First-principles data

formula & space group & functional & remark & total magnetic moment per atom [μB/atom] \\
\hline
Na$_2$SiTeSe$_2$ & Cmc2$_1$ & r²SCAN+rVV10 & - & 0.00 \\
Mg$_3$Ge$_2$Se$_2$ & R$\bar{3}$m & r²SCAN+rVV10 & - & 0.00 \\
Zn7Be24GeTe32 & R3m & r²SCANh & - & 0.00 \\
Rb$_2$MgS$_3$ & P$\bar{1}$ & r²SCAN+rVV10 & - & 0.00 \\
Be13Al2Si13P28 & P1 & LAK & - & 0.00 \\
monoclinic Ga8AsBr8Cl7 & C2 & rev-vdW-DF2 & - & 0.00 \\
Sn$_9$Sb$_6$OSe$_2$ & P31m & r2SCAN & - & 0.00 \\
Sc$_{17}$Mo$_3$TcO$_{35}$F & P1 & r2SCAN & the magnetic order is undecided & 0.05 \\
Sc$_7$Ta$_8$N$_{16}$ & R$\bar{3}$m & r2SCAN & - & 0.00 \\
orthorhombic potassium thioantimonate & - & r²SCAN+rVV10 & - & 0.00 \\
CaAl2Te4 & I422 & r2SCAN & - & 0.00 \\
NaHf$_2$N$_3$ & P6$_3$/mmc & r2SCAN & - & 0.00 \\
ScTiFe4 & F-43m & r2SCAN & - & 1.14 \\
Co2SnAs & P21/c & r²SCAN+rVV10 & the magnetic order is undecided & 0.00 \\
K$_5$TlBi$_4$Se$_2$S$_8$ & R$\bar{3}$m & r²SCAN+rVV10 & - & 0.00 \\
Ti$_3$Mo$_2$B$_4$C$_4$ & R$\bar{3}$m & PBEsol & - & 0.00 \\